When rhombohedral Cd1 Mg3 O4 (R-3m) is calculated with SevenNet-0 (machine-learned potential), the E_form is -2.27 eV per atom. When orthorhombic Cu1 Ga1 Mg2 Se4 (Aem2) is calculated with AK13 (remark: doubtful), the directional harmonic mean hole mass ⟨1/m_h*⟩⁻¹ is 1.315 m_e.